{"compound": "bare (001) surface of C54-TiSi₂", "system": "Cl atom (in Cl3W; bonded to W, and to Ti of the surface; one of 2 alike) of reacted WCl6 (split into Cl3W (on Si and Ti) and 3 × Cl (on Ti)), adsorbed at a surface density of 0.64 × 10¹⁴ per cm²", "method": "RPBE ΔSCF on r²SCAN+rVV10 geometries", "remark": "its lab check passed, but had no case like this; the thin slab distorts; the surface is metastable, as it has a lower form; other products may be lower", "binding energy of the Cl 2p3/2 photoemission line (zero at the Fermi level, calibrated using one measured line) [eV]": 199.09}
{"compound": "AlN(0001), with OH on three in four of the top Al atoms and H2O on the rest", "system": "Cl atom (bonded to Si; accepting 2 H bonds from O; one of 2 alike) of intact adsorbed SiH2Cl2, coverage 1.00 per nm²", "method": "PBEsol ΔSCF on r²SCAN+rVV10 geometries", "remark": "not checked against measurements; the slab has an unscreened polarization field; the surface is metastable, as it has a lower form; at best metastable, as a reacted form is lower; a bond of the surface opens", "Cl 2p3/2 core-level shift (CLS) from the line of Cl bound to Si in gas-phase SiH₂Cl₂ [eV]": -3.21}
{"compound": "the reaction CoH(PF3)4* + H* → Co(PF3)4* + H2* on Co/Si-terminated CoSi2(110)", "method": "optB88-vdW//rev-vdW-DF2", "remark": "this method puts whole depositions too far uphill", "reaction energy for separately adsorbed reactants and products [eV]": 0.40}
{"compound": "F-43m CdTe host with iodine incorporated at 1.56% of the tellurium lattice positions (2.3×10²⁰ cm⁻³)", "system": "neutral dopants in a periodic supercell, lattice constants fixed at the undoped r2SCAN+rVV10 values, without SOC", "method": "LAK on r²SCAN geometries", "remark": "the same calculation in HSE06 missed its lab check", "Fermi level with the valence band maximum set to zero [eV]": 2.139, "optical band gap widening [eV]": 0.802, "m*_opt (electrons) [m_0]": 0.278, "unscreened Drude plasma energy [eV]": 1.06}